{"formula": "Ir self-diffusion along the coincidence interface of Ir(111) with bcc Ta(110)", "case": "coincidence lattice with 6:5 surface cells, θ = 19.5°, ε(Ta) = 0.8%, -1.3%", "xc": "GGA-PBEsol", "remark": "the same calculation in r2SCAN missed its lab check; an idealized interface; metastable, as the host can rebuild around the defect; the defect probably lies lower away from the interface", "formation energy E_f of the Ir self-interstitial defect [eV]": 2.76}